* α-cristobalite SiO₂(101) slab bearing 4.9 single silanols (≡Si-OH) per square nanometer of surface, band of the bend of OH bonded to Sn (the lower in wavenumber of 2 such; 2 modes per cell) at the reacting site before the step Sn-O-H* + HfCl4 → Sn-O-HfCl3* + HCl (earlier: SnCl4 binds at O-H and loses Cl as HCl, then H2O replaces the grafted group's Cl with OH, releasing HCl (three times)), cell area 1.6 nm²: rev-vdW-DF2 (remark: not checked against measurements) infrared intensity (per cell, field normal to the surface) 28 km/mol